First-principles data

HSE06+D3 run on CaMgVI6 (P312), +2% biaxial strain in the (0001) plane finished: magnetic moment per atom = 0.33 μ_B/atom
r2SCAN run on BaCuCrAs2 (I-4m2) finished: magnetic moment per atom = 0.60 μ_B/atom
TASK run on La2Mn2O3Te2 (Immm) finished: magnetic moment per atom = 0.00 μ_B/atom
EV93 run on K2MnCl4Br2 (I4/mmm), +1.2% biaxial strain in the (001) plane finished: magnetic moment per atom = 0.33 μ_B/atom
HSE06 run on VPd3 (Pm-3m), +2.4% biaxial strain in the (111) plane (remark: not the ground state) finished: magnetic moment per atom = 0.46 μ_B/atom
WC run on CaMnF6 (R-3), +1% biaxial strain in the (0001) plane finished: magnetic moment per atom = 0.38 μ_B/atom
SCAN run on BaIrCl6 (R-3m) finished: magnetic moment per atom = 0.13 μ_B/atom
rMS-RPBEl run on VPb2Br6 (C2/m) finished: magnetic moment per atom = 0.33 μ_B/atom
HSE06 run on NbAgCo3Ni (R3m) (remark: doubtful: the cells may be in different spin or electronic states, so their differences needn't come from the stated change) finished: magnetic moment per atom = 0.88 μ_B/atom
OFR2 run on YCo2P2 (I4/mmm), -2.4% biaxial strain in the (100) plane, other dimensions held finished: magnetic moment per atom = 0.26 μ_B/atom
PBEsol run on Ba2FeSbO6 (Fm-3m) (remark: not the ground state) finished: magnetic moment per atom = 0.50 μ_B/atom
r2SCAN run on CoPtCu10 (C2/m), at 6 GPa finished: magnetic moment per atom = 0.15 μ_B/atom
PBEsol+SOC run on Cr6Al2GaC3 (C2/m) finished: magnetic moment per atom = 0.33 μ_B/atom
optB88-vdW+SOC run on MnCo2Ge (Fm-3m), at 2.5 GPa finished: magnetic moment per atom = 1.25 μ_B/atom [experimental value: MnCo2Ge (Heusler, Fm-3m) at ambient pressure: saturation moment per atom 1.23 μB]
r2SCAN run on MnFe2Al3 (P4/mmm) (remark: doubtful: it relaxed to a cell whose proportions differ from the given one's by over 8%) finished: magnetic moment per atom = 1.25 μ_B/atom
r2SCAN run on FeCo4Ni (P3m1) finished: magnetic moment per atom = 1.78 μ_B/atom
r2SCAN+D3(BJ) run on V3Au5 (Amm2), on the lattice of V3Ir5 (remark: doubtful) finished: magnetic moment per atom = 0.29 μ_B/atom
HSE06 run on Ti2Co (I4/mmm), at 8 GPa finished: magnetic moment per atom = 0.16 μ_B/atom
LDA run on Fe2Ni4MgHgN2 (I4/mmm) finished: magnetic moment per atom = 0.40 μ_B/atom
r2SCAN run on CrNbHfN3 (Imm2) finished: magnetic moment per atom = 0.40 μ_B/atom
r2SCAN+rVV10 run on TaMnIr2 (I-4m2) (remark: not the ground state) finished: magnetic moment per atom = 0.83 μ_B/atom
r2SCAN run on FeAu2Sb (I4/mmm) (remark: not the ground state) finished: magnetic moment per atom = 0.79 μ_B/atom
WC run on inverse Heusler Mn2RuSn finished: magnetic moment per atom = 1.83 μ_B/atom
PBEsol run on Au2MnGeSe4 (I-42m) finished: magnetic moment per atom = 0.57 μ_B/atom